1. (0001)-oriented wurtzite Ga0.67Sc0.33N between short-circuited niobium-terminated NbN(111) electrodes, 8 cation planes thick, ordered alloy with zigzag chains of the rarer cation, rock-salt NbN strained to fit the film, abrupt single-domain model, at the interface that the polarization points away from: r²SCAN+rVV10 (remark: not checked against measurements; the electrode is strained by up to 6.2%) areal density of contacts between gallium in the film and niobium in the electrode 21.1 per nm², minimum Ga(film)–Nb(electrode) interatomic distance d_min 3.31 Å, average Ga(film)–Nb(electrode) bond length 3.34 Å